bare alpha-Al2O3 (1-102), surface Al atom (bonded to 5 O; 0.4 Å below the surface's top heavy atom; one of 10 alike) by HSE06 ΔSCF on r2SCAN+rVV10 geometries (remark: its calibration, in a metal, may not carry over) → Al 2p3/2 XPS binding energy on the vacuum scale with single-line experimental calibration 79.47 eV
clean RuAl(110), surface Al atom (bonded to 6 Ru and 4 Al, and to Cl and P of the adsorbate; level with the adsorbate-free surface's top heavy atom; one of 2 alike) beside reacted PCl3 (split into P (on Al and Ru) and 3 × Cl (on Al and Ru)), adsorbed at an areal density of 1.00/nm² by r2SCAN ΔSCF on r2SCAN+rVV10 geometries (remark: its lab check passed, but had no case like this; its calibration, in a metal, may not carry over; other products may be lower) → Fermi-referenced Al 2p3/2 XPS binding energy calibrated to a single measured peak 72.74 eV
bare NiAl(110), surface Al atom (bonded to 6 Ni and 4 Al, and to O of the adsorbate; level with the adsorbate-free surface's top heavy atom) beside intact adsorbed hexafluoroacetylacetone (enol), coverage 1.08 per nm² by RPBE ΔSCF on r2SCAN+rVV10 geometries (remark: its lab check passed, but had no case like this; its calibration, in a metal, may not carry over) → Fermi-referenced Al 2p3/2 XPS binding energy calibrated to a single measured peak 72.89 eV
clean AlN(10-10), surface Al atom (bonded to 3 N, and to Cl of the adsorbate; level with the adsorbate-free surface's top heavy atom) beside reacted MoO2Cl2 (split into ClMoO2 (on Al and N) and Cl (on Al)), adsorbed at an areal density of 1.08/nm² by PBEsol ΔSCF on r2SCAN+rVV10 geometries (remark: its lab check passed, but had no case like this; its calibration, in a metal, may not carry over; other products may be lower) → Al 2p3/2 BE (vs. E_vac of the adsorbate-free surface, one-point calibration to experiment) 78.16 eV
clean Al(111) surface, surface Al atom (bonded to 9 Al, and to Cl of the adsorbate; 0.1 Å above the adsorbate-free surface's top heavy atom) beside reacted SiCl4 (split into Cl3Si (on Al) and Cl (on Al)), adsorbed at an areal density of 0.91/nm² by PBEsol ΔSCF on r2SCAN+rVV10 geometries (remark: its lab check passed, but had no case like this; other products may be lower) → Fermi-referenced Al 2p3/2 XPS binding energy calibrated to a single measured peak 72.99 eV, Al 2p3/2 relative binding energy (substrate line set to zero) 0.35 eV